First-principles data

Crystal; Case; Functional; Result
post-reactive complex for TaBr5 + AlH3 → TaHBr4 + AlH2Br (ligand exchange, gas phase); singlet; ωB97X-D3(BJ); "Br-Al Mayer bond order (additional bond between the two reactants) 0.69; total Hirshfeld charge on the first reactant's atoms -0.01 e"
the product complex of the gas-phase ligand exchange MoBr4 + AlH3 → MoHBr3 + AlH2Br; triplet; ωB97X-D3(BJ); "Br-Al Mayer bond order (additional bond between the two reactants) 0.64; total Hirshfeld charge on the first reactant's atoms -0.03 e; net spin population on the first reactant's atoms 1.94"